Simulation summary

Compound & Space group & Case & Theory & Result \\
\hline
Rb$_{2}$BrCl$_{5}$ & Pmc2$_{1}$ & - & r2SCAN+rVV10 & G-modulus 6 GPa; Young's modulus 16 GPa \\
MnAl2O4 spinel & Fd-3m & temperature: 300 & r2SCAN+U & Γ$_{4ph}$/Γ$_{total}$ of heat-carrying phonons at 300 K (r2SCAN+U, BTE) 2.6 %; MFP above which phonons contribute half of κ$_{L}$ at 300 K from the Boltzmann transport equation with r²SCAN+U 58.2 nm \\